Computed values

Compound	System	Method	Remark	Result
pair of neutral F and Sb atoms in vacuum	positive sign corresponds to δ+ on Sb, lowest electronic state obtained	scalar-relativistic r2SCAN	-	net electric dipole at a pair distance of 1.8 Å 1.45 D
gaseous MoCp(CO)	name: carbonyl(cyclopentadienyl)molybdenum	ωB97M-V without VV10//ωB97X-D3(BJ)	a ground state's spin is unsure	μ 3.70 D
gaseous C3F3	name: trifluoropropargyl radical	ωB97M-V without VV10//ωB97X-D3(BJ)	-	μ 0.09 D
gaseous P(OMe)2	name: dimethoxophosphorus	ωB97M-V without VV10//ωB97X-D3(BJ)	-	μ 2.05 D